Calculated properties

B2GP-PLYP-D3(BJ)//ωB97X-D3(BJ) predicts that the reaction CF2ClBr(g) + e⁻ → CFClBr⁻(g) + F(g) (remark: not checked against measurements) has a thermochemical threshold Eth(0 K) of 2.63 eV.
r²SCAN-D4//ωB97X-D3(BJ) predicts that the gas-phase dissociative electron attachment e⁻ + EtPO3H2 → CH3CHP(O)(OH)2 + H⁻ (parent molecule: ethylphosphonic acid) (remark: not checked against measurements) has a thermochemical threshold Eth(0 K) of 3.29 eV.
PBE0-D3(BJ)//ωB97X-D3(BJ) gives the gas-phase dissociative electron attachment e⁻ + Al(iBu)2 → Al(iBu) + iBu⁻ (remark: not checked against measurements) a thermochemical threshold Eth(0 K) of 1.93 eV.
B2GP-PLYP-D3(BJ)//ωB97X-D3(BJ) gives the gas-phase dissociative electron attachment e⁻ + MoCl5(NHtBu) → MoCl5⁻ + NHtBu (remark: not checked against measurements; the neutral has a lower form) a thermochemical threshold Eth(0 K) of -2.06 eV.
ωB97M-V//ωB97X-D3(BJ) predicts that the gas-phase ion-pair formation e⁻ + Ga(MeCp) → Ga⁺ + MeCp⁻ + e⁻ (remark: not checked against measurements) has a thermochemical threshold Eth(0 K) of 7.81 eV.
ωB97M-V//ωB97X-D3(BJ) gives the gas-phase ion-pair formation e⁻ + AlF3(NCMe) → AlF3⁻ + MeCN⁺ + e⁻ (NCMe: acetonitrile) (remark: not checked against measurements) a thermochemical threshold Eth(0 K) of 12.36 eV.
r²SCAN-D4//ωB97X-D3(BJ) predicts that electron ionization of gaseous Ru(CO)4(N2) with neutral loss of Ru(CO)4 to leave N2⁺ and 2 free electrons (remark: not checked against measurements) has a thermochemical threshold Eth(0 K) of 16.00 eV.
ωB97M-V//ωB97X-D3(BJ) predicts that electron-attachment-induced NH2 loss from gas-phase SiF(NH2)2 giving SiF(NH2)⁻ (remark: not checked against measurements) has a thermochemical threshold Eth(0 K) of 2.74 eV.
B2GP-PLYP-D3(BJ)//ωB97X-D3(BJ) predicts that the gas-phase dissociative ionization e⁻ + SnH3Br → SnH2Br⁺ + H + 2 e⁻ (remark: not checked against measurements) has a thermochemical threshold Eth(0 K) of 10.73 eV.
PBE0-D3(BJ)//ωB97X-D3(BJ) predicts that the gas-phase dissociative ionization e⁻ + i-C4H10 → tBu + H⁺ + 2 e⁻ (parent molecule: isobutane) has a thermochemical threshold Eth(0 K) of 17.49 eV.
B2GP-PLYP-D3(BJ)//ωB97X-D3(BJ) gives the gas-phase ion-pair formation e⁻ + Ru(PhEt)(C4H6) → Ru(PhEt)⁻ + 1,3-C4H6⁺ + e⁻ (PhEt: ethylbenzene, ligand: butadiene) (remark: not checked against measurements) a thermochemical threshold Eth(0 K) of 12.28 eV.
r²SCAN-D4//ωB97X-D3(BJ) gives the reaction LuBr3(g) + e⁻ → LuBr2⁻(g) + Br(g) (remark: not checked against measurements) a thermochemical threshold Eth(0 K) of 3.06 eV.
CCSD(T)//ωB97X-D3(BJ) gives the gas-phase ion-pair dissociation e⁻ + CF3I → CF3⁺ + I⁻ + e⁻ (remark: not checked against measurements) a thermochemical threshold Eth(0 K) of 8.34 eV.
r²SCAN-D4//ωB97X-D3(BJ) predicts that CF2CFO⁺ formation from gas-phase CF3COF (e⁻ + CF3COF → CF2CFO⁺ + F + 2e⁻) (parent molecule: trifluoroacetyl fluoride) has a thermochemical threshold Eth(0 K) of 14.43 eV.
CCSD(T)//ωB97X-D3(BJ) predicts that the gas-phase dissociative electron attachment e⁻ + tmeda → (CH3)2NCHCH2N(CH3)2⁻ + H (parent molecule: tetramethylethylenediamine) (remark: not checked against measurements) has a thermochemical threshold Eth(0 K) of 3.80 eV.
r²SCAN-D4//ωB97X-D3(BJ) gives the gas-phase dissociative electron attachment e⁻ + TaF5(thf) → TaF4(thf) + F⁻ (thf: tetrahydrofuran) (remark: not checked against measurements) a thermochemical threshold Eth(0 K) of 3.17 eV.